orthorhombic NaO$_7$V$_3$ (Pnma) by r2SCANh -> heat of formation -2.60 eV/atom
Ga2AlTe3 (C2/m) by r2SCAN -> V/N 32.6 Å^3/atom
monoclinic Au$_7$Pd$_5$ (C2/m), (4 0 -1) facet by RPBE -> WF 4.96 eV
monoclinic CaGe$_4$O$_9$ (C2) by G0W0@r2SCAN, before the exciton -> computed G0W0 band gap without excitonic effects 6.11 eV